Calculated properties

optB88-vdW//rev-vdW-DF2 run on HN(CH₃)₂* → N(CH₃)₂* + H* step on the (001) face of Al/Cu-terminated η2-CuAl, indexed with b < c < a (remark: not checked against measurements) finished: reaction energy (each species adsorbed separately) = -0.10 eV
rev-vdW-DF2 run on Si₃H₈* → SiH₃SiH₂SiH₂* + H*, Ni/Si-terminated NiSi(111), 0.6 iPr-dad nm⁻² precoverage, 1.54 nm² cell, iPr-dad: 1,4-diisopropyl-1,4-diazabutadiene (remark: not checked against measurements; an adsorbed state may be short-lived) finished: reaction energy (each species adsorbed separately) = -1.27 eV
HSE06-D3(BJ)//r2SCAN+rVV10 run on β-Si₃N₄(0001) (Cl: 6.0 nm⁻², NH: 6.0 nm⁻²), etch step (*N)2SiCl2 + HF(g) → (*N)SiCl2F + *NH (HF breaking the Si-N back bond; once the site has reacted with 1 HCl; the site also has a dative bond to *NH2), 1.50 nm² cell (remark: not checked against measurements; includes the relief of any strain from the step before; other bonds change too) finished: reaction energy (from the separated reactants to the product) = -1.68 eV
optB88-vdW//rev-vdW-DF2 run on bond-breaking step that turns adsorbed AlCl₂ into adsorbed AlCl plus chlorine adatom on Al/Ru-terminated RuAl(110) (remark: this method puts whole depositions too far uphill) finished: reaction energy (each species adsorbed separately) = -0.12 eV
rev-vdW-DF2 run on bond scission of adsorbed Ni(PF₃)₂ that gives Ni(PF₃)* and PF₃* on the Al-terminated (100) surface of NiAl (remark: this method puts whole depositions too far uphill) finished: reaction energy (each species adsorbed separately) = -1.19 eV
r2SCAN+rVV10//rev-vdW-DF2 run on elementary step CH₃CH₂I* → CH₂CH₂I* + H* on CO-covered Mo(110) with 10.7 preadsorbed CO per nm², 1.12 nm² cell (remark: not checked against measurements) finished: reaction energy (each species adsorbed separately) = 0.64 eV
RPBE//r2SCAN+rVV10 run on α-cristobalite SiO2(101) with 4.9 single silanols per nm², reaction O-AlEt2* + H2O2 → O-AlEt(OOH)* + C2H6 (co-reactant's ligand exchange; following O-H* + AlEt3 → O-AlEt2* + C2H6; the grafted Al is bonded to one O and one OH of the surface), 1.63 nm² cell (remark: not checked against measurements) finished: reaction energy (from the separated reactants to the separated products) = -1.58 eV, reaction energy (from the separated reactants to the separated products, at the best site found) = -1.86 eV, reaction energy (from the separated reactants to the adsorbed products, before desorption) = -1.06 eV
r2SCAN on r2SCAN+rVV10 geometries run on non-crystalline GeO₂, reaction Ge-O + HBr → Ge-Br + H-O of one molecule with one Ge-O bond, at one 1.74 Å bond picked for a low product, with the attacked Ge bonded to 4 O, and the leaving O to 2 Ge at an angle of 136° to the bond (remark: the same calculation in r2SCAN+rVV10 missed its lab check on reaction energies; a learned potential made the glass; the attacked bond doesn't fully break) finished: reaction energy (from the free gas and the empty glass, negative if favourable) = -0.82 eV
rev-vdW-DF2 run on the reaction HfF4* + Si* → HfF3* + SiF* on Si-terminated HfSi(210) (axes b < c < a) (remark: this method puts whole depositions too far uphill) finished: reaction energy (each species adsorbed separately) = 1.04 eV
RPBE//rev-vdW-DF2 run on the reaction Al(CH3)3I* → Al(CH3)3* + I* on Al/Cu-terminated θ-CuAl2(101) (remark: this method puts whole depositions too far uphill) finished: reaction energy (each species adsorbed separately) = -0.20 eV
r2SCAN on r2SCAN+rVV10 geometries run on a-Si:H with 10 at.% H (H₁₂Si₁₀₈ model), reaction Si-Si + H2S → Si-SH + H-Si of one molecule with one Si-Si bond, at one 2.35 Å bond picked for a low transition state, with the attacked Si bonded to 4 Si, and the leaving Si to 4 Si at angles of 99°, 104° and 119° to the bond (remark: the same calculation in r2SCAN+rVV10 missed its lab check on reaction energies; a learned potential made the glass; other bonds change too; some cells of the glass have a lower form) finished: reaction energy (from the free gas and the empty glass, negative if favourable) = 0.10 eV
r2SCAN+rVV10 run on non-crystalline TiO₂, reaction Ti-O + HBr → Ti-Br + H-O of one molecule with one Ti-O bond, lowest found in a search over such bonds (remark: this method missed its lab check on reaction energies; a learned potential made the glass; the search is unsure in glasses with a metal; the attacked bond doesn't fully break) finished: reaction energy (from the free gas and the empty glass, negative if favourable) = -0.52 eV
r2SCAN on r2SCAN+rVV10 geometries run on a-SiC:H (42 at.% H, Si₄₀C₄₄H₆₀), reaction Si-H + CH3OH → Si-OCH3 + H2 of one molecule with one Si-H bond, at one 1.49 Å bond picked as typical, with the attacked Si bonded to 1 H and 3 C, and the leaving H to 1 Si (remark: the same calculation in r2SCAN+rVV10 missed its lab check on reaction energies; the glass is a bond-switching model) finished: reaction energy (from the free gas and the empty glass, with the by-product removed to the gas, negative if favourable) = -0.15 eV
RPBE//rev-vdW-DF2 run on dissociation of adsorbed CH₃CH₂OH into adsorbed CH₃CHOH and H on the Rh(111) surface precovered with 1.9 MeCp ligands per nm², 1.57 nm² cell (remark: not checked against measurements) finished: reaction energy (each species adsorbed separately) = 0.28 eV
rev-vdW-DF2//r2SCAN+rVV10 run on hydroxylated bixbyite Y₂O₃(111) with 3.1 bridging OH/nm², reaction O-H* + TiCl4 → O-TiCl3* + HCl (first ligand exchange), 1.94 nm² cell (remark: not checked against measurements; other bonds change too) finished: reaction energy (from the separated reactants to the separated products) = -1.64 eV, desorption energy of the gaseous product = 0.31 eV
RPBE//rev-vdW-DF2 run on the reaction SiH3CH3* → SiH2CH3* + H* on Co/Si-terminated CoSi(100) precovered with 0.6 iPr-dad per nm², 1.56 nm² cell, iPr-dad: 1,4-diisopropyl-1,4-diazabutadiene (remark: not checked against measurements; an adsorbed state may be short-lived; it may split as it lands) finished: reaction energy (each species adsorbed separately) = -0.24 eV